According to DFT (r2SCAN), intermetallic Ta5Mn4Ni (space group P4/mmm) has a shortest Ta–Mn bond length of 2.62 angstrom and a shortest Ta–Ni bond length of 2.65 angstrom.

At the r²SCAN+U level, AgMn3O8 (space group C2/m) shows a shortest Mn–O bond length of 1.63 angstrom and a shortest Ag–O bond length of 2.10 angstrom.